First-principles data

We ran rVV10 on rhombohedral Pt$_3$TeSe$_5$ (space group R3) and found that its wavenumber of the lowest-lying optical phonon at the Brillouin zone centre (negative if imaginary) is 87.31 cm^-1. When rhombohedral ordered Sc$_{0.6}$Al$_{0.4}$N (space group R$\bar{3}$m) (biaxial ε$_∥$ = +1%, (0001) plane) is calculated with PBEsol, the wavenumber of the lowest-lying optical phonon at the Brillouin zone centre (negative if imaginary) is 119.5 cm^-1.